First-principles data

gaseous Ni(CO)(PF3), name: carbonyl(trifluorophosphine)nickel by binary-encounter-Bethe (BEB) theory on Hartree-Fock orbitals with an ωB97M-V threshold (remark: not checked against measurements; its ionization threshold is unsure; Hartree-Fock's electronic state may differ from DFT's) -> Maxwell-averaged electron ionisation rate coefficient ⟨σv⟩ at T_e = 2 eV 2.2e-16 m³/s, Maxwell-averaged electron ionisation rate coefficient ⟨σv⟩ at T_e = 3 eV 1.5e-15 m³/s, Maxwell-averaged electron ionisation rate coefficient ⟨σv⟩ at T_e = 5 eV 9e-15 m³/s, Maxwell-averaged electron ionisation rate coefficient ⟨σv⟩ at T_e = 10 eV 5.2e-14 m³/s
Mo on an outer site of N in free-standing monolayer MoSi2N4 by r²SCAN+rVV10 with spin–orbit coupling (remark: such values missed their lab check) -> (0/-) acceptor level above the valence band 1.93 eV, (0/-) acceptor level below the conduction band -0.02 eV, CTL (0/-1) w.r.t. vacuum -3.55 eV
monoclinic HfO2 in P21/c, C on O's site, charge -2, at a 4-fold site of O, C1 symmetry by RPBE at r²SCAN's lattice -> mean separation of the defect's carbon atom from 4 neighbouring hafnium atoms 2.114 Å
wurtzite AlN with Zr on 6.25% of the cation sites and compensating vacancies on 2.08% of the cation sites, (0001) film at +2% biaxial strain, one quasi-random Al44Zr3N48 cell by PBEsol (remark: the same calculation in r2SCAN+rVV10 missed its lab check) -> ε∞ (E ⊥ c) 4.89, electronic dielectric constant along [0001] 5.14
GaSb in F-43m, cubic, Mn substituting for Ga at the (111) coherent twin boundary, a rotation twin, charge -1 by r2SCAN -> magnetic moment of the manganese atom on the lattice site closest to the fault 4.42 Bohr magnetons, local magnetic moment on Mn in the bulk-like region away from the fault 4.41 Bohr magnetons
electron-impact dissociative attachment of SnHCl3 gas forming SnHCl2 and Cl⁻ by CCSD(T)//ωB97X-D3(BJ) (remark: not checked against measurements) -> thermochemical threshold at 0 K 0.24 eV
H-covered InP(110) at a coverage of 10.9 H atoms/nm², starting from the clean surface, 1.47 nm² cell by r²SCAN+rVV10 (remark: a rebuilt layer, which a real surface needn't reach) -> average Bader charge before modification on lifted surface In bonded to 2 added H 0.87 e, post-modification mean Bader charge, lifted surface In bonded to 2 added H 1.04 e, average length of the intact In–P back bonds before surface modification (lifted surface In bonded to 2 added H) 2.509 Å, average length of the intact In–P back bonds after surface modification (lifted surface In bonded to 2 added H) 2.631 Å
LuSi in Cmcm by r²SCAN with spin–orbit coupling (remark: not checked against measurements) -> a-axis Drude plasma energy squared 5.98 eV², b-axis Drude plasma energy squared 9.71 eV², ħ²ω_p² (Drude, E ∥ c) 38.4 eV²
amorphous Ga2O3, Ga atom (bonded to 5 O at 1.89 to 2.00 Å), defect-free, quenched sample 1 by r²SCAN with semicore states (remark: such values missed their lab check; a learned potential made the glass) -> C_Q(⁷¹Ga) 20.3 MHz
the gas-phase dissociation Hf(vinyl)Cl3 → HfCl3 + C2H3 by B2GP-PLYP-D3(BJ)//ωB97X-D3(BJ) (remark: not checked against measurements) -> bond strength (BDE, 0 K) 3.80 eV
reaction Ni(CH2CHCH2)(Cp)* → Ni(CH2CHCH2)* + (Cp)* on Ni/Si-terminated NiSi(010) (axes b < a < c) by harmonic transition-state theory on rev-vdW-DF2 (remark: this method missed its lab check on barriers; the path may rise further; only an estimate, as no saddle converged) -> log₁₀ of the forward rate constant k_f (s⁻¹) at 200 °C 11.5, log₁₀ of the forward rate constant k_f (s⁻¹) at 300 °C 11.6, log₁₀ of the forward rate constant k_f (s⁻¹) at 400 °C 11.8, log10(k_rev/s⁻¹) at 300 °C, per site at unit coverages -6.8, log10 of the reactive uptake coefficient per gas-surface collision at T = 300 °C 0.0
2H-MoSe2 (P63/mmc) substitutionally doped with arsenic to 6.7×10²⁰ cm⁻³ (2.08% of the selenium sites), bulk layered crystal, periodic array of neutral dopants, at the undoped r2SCAN+rVV10 lattice, no spin-orbit coupling by TASK on r²SCAN+rVV10 geometries (remark: not checked against measurements; the sampled k-points may miss some valleys) -> E_VBM − E_F of the pure host at equal hole concentration with a homogeneous compensating background charge 0.304 eV